Simulation summary

compound & space group & theory & result \\
\hline
orthorhombic CsVWO6 & Ima2, no. 46 & DFT-r2SCAN & ε∞ 4.90; wavenumber of the softest optical phonon -39 1/cm; highest zone-centre vibrational frequency including the LO shift 979 1/cm; largest principal refractive index 2.31; largest principal component of the Born dynamical charge on vanadium 7.63 e \\
triclinic Tc5ZnGa3Si6 & P-1, no. 2 & DFT-r2SCAN & ε∞ 20.09; lowest zone-center optical phonon frequency 116 1/cm; highest zone-centre vibrational frequency including the LO shift 479 1/cm \\
KAlSiO4 & I-4 & DFT-r2SCAN & ε∞ 2.28; wavenumber of the softest optical phonon 95 1/cm; highest zone-centre vibrational frequency including the LO shift 1116 1/cm; Pekar factor 1/ε∞ − 1/ε_0 0.255 \\
tetragonal ScBrF2 & P4/mmm, no. 123 & DFT-r2SCAN & ε∞ 2.93; wavenumber of the softest optical phonon 53 1/cm; highest zone-centre vibrational frequency including the LO shift 610 1/cm; largest principal refractive index 1.94; largest principal component of the Born dynamical charge on scandium 5.07 e \\
FeOCl-type ScOCl & Pmmn, no. 59 & DFT-HSE06 & ε∞ 2.92; lowest zone-center optical phonon frequency 64 1/cm; highest zone-centre vibrational frequency including the LO shift 654 1/cm \\
monoclinic Sc(SCN)S & P21/m, no. 11 & DFT-r2SCAN & ε∞ 4.73 \\
orthorhombic HfNI & Cmcm, no. 63 & DFT-r2SCAN & ε∞ 5.19 \\
monoclinic LiHgB3O6 & C2/m, no. 12 & DFT-HSE06 & ε∞ 2.32; lowest zone-center optical phonon frequency 27 1/cm; highest zone-centre vibrational frequency including the LO shift 1561 1/cm \\
tetragonal CsAuF4 & I-4m2, no. 119 & DFT-r2SCAN & ε∞ 1.90; lowest zone-center optical phonon frequency 50 1/cm; highest zone-centre vibrational frequency including the LO shift 621 1/cm \\
triclinic Na3Sn2Cl7 & P1, no. 1 & DFT-r2SCAN & ε∞ 3.15 \\
monoclinic Sr3As11P3 & P21, no. 4 & DFT-r2SCAN & ε∞ 9.99 \\
orthorhombic CsBi3Se5 & Pnma, no. 62 & DFT-r2SCAN & ε∞ 10.66 \\